| Formula | Symmetry | Case | Theory | Remark | Result | measured |
|---|---|---|---|---|---|---|
| ZrTaHf | Imma | - | vdW-DF3-opt2 | doubtful: it includes the strain energy of another functional's geometry | ΔE_f 0.27 eV per atom | - |
| LaZr2Pd2 | I4/mmm | - | PET-OMat-S (machine-learned potential) | - | elastic stiffness constant C44 23.69 GPa; Poisson's ratio (Voigt–Reuss–Hill average) 0.351; longitudinal wave speed c_L in a polycrystal 4.184 km s⁻¹; polycrystalline shear wave velocity 2.002 km s⁻¹; Θ_D (elastic) 232.9 K | - |
| zinc sulphide | P3m1 | under 2 GPa | r2SCAN meta-GGA | - | computed electronic band gap 2.82 eV | ZnS (zincblende, F-43m) at ambient pressure: band gap 3.8 eV (direct) |
| IrLaSbO6 | P312 | under biaxial strain of -4.5% in the (0001) plane | LDA (VWN) | - | net spin moment 0.11 μ_B/atom | - |
| AuNi2Fe | R-3m | - | vdW-DF-cx | - | N(E) within ~0.2 eV of E_F 0.901 states/eV per atom; avg. Fermi velocity v_F 3.674 10⁵ m/s; DOS spin polarization near E_F -63.00 %; maximum atom-resolved spin moment 2.679 μ_B | - |
| Al3CuPtNi | Pmm2 | under 5 GPa | r2SCAN meta-GGA | - | a 4.141 Å; b lattice parameter 4.140 Å; lattice parameter c 5.377 Å; theoretical density 7.175 g/cm³; nearest-neighbor distance averaged over all atoms 2.431 Å; shortest bond length from Al to its first coordination sphere 2.443 Å | - |
| PtNiAg4Se4 | Cm | constrained to the Na4NiPtSe4 lattice | DFT (PBEsol) | - | N(E) within ~0.2 eV of E_F 0.085 states/eV per atom | - |
| ScHfFeGe2 | C2/m | - | MACE-MPA-0 (machine-learned potential) | without LO-TO splitting | highest phonon wavenumber at q = 0 (without LO–TO splitting) 301 cm-1 | - |